First-principles data

| formula | space group | theory | result |
|---|---|---|---|
| Zr4GaC2Bi | No. 187 | r2SCAN | distance between the nearest zirconium and carbon atoms 2.31 angstrom; distance between the nearest zirconium and gallium atoms 2.98 angstrom; distance between the nearest zirconium and bismuth atoms 3.14 angstrom |
| Li2ZnSi | P63/mmc | r2SCAN | distance between the nearest zinc and silicon atoms 2.42 angstrom; NN Li–Li separation 2.73 angstrom |
| Gd(NO3)3 | No. 14 | r2SCAN+rVV10 | distance between the nearest nitrogen and oxygen atoms 1.22 angstrom; distance between the nearest gadolinium and oxygen atoms 2.36 angstrom |
| Ca3(SO4)3·2H2O | No. 5 | r2SCAN | distance between the nearest hydrogen and oxygen atoms 0.97 angstrom; distance between the nearest sulfur and oxygen atoms 1.47 angstrom; distance between the nearest calcium and oxygen atoms 2.40 angstrom |
| La2RhPd3Al4 | No. 115 | r2SCAN | distance between the nearest palladium and aluminum atoms 2.50 angstrom; distance between the nearest rhodium and aluminum atoms 2.50 angstrom; distance between the nearest lanthanum and palladium atoms 3.32 angstrom |
| K2InPuF8 | I-4m2 | r2SCAN | distance between the nearest indium and fluorine atoms 2.24 angstrom; distance between the nearest plutonium and fluorine atoms 2.40 angstrom; distance between the nearest potassium and fluorine atoms 2.59 angstrom |
| C17H12Cl5N4Re | No. 2 | r2SCAN+rVV10 | distance between the nearest carbon and hydrogen atoms 1.08 angstrom; NN N–N separation 1.30 angstrom; distance between the nearest carbon and nitrogen atoms 1.35 angstrom; NN C–C separation 1.38 angstrom; distance between the nearest carbon and chlorine atoms 1.72 angstrom; distance between the nearest rhenium and nitrogen atoms 1.73 angstrom |
| CaAu11In | C2/m | r2SCAN | NN Au–Au separation 2.75 angstrom; distance between the nearest gold and indium atoms 2.76 angstrom; distance between the nearest calcium and gold atoms 3.28 angstrom |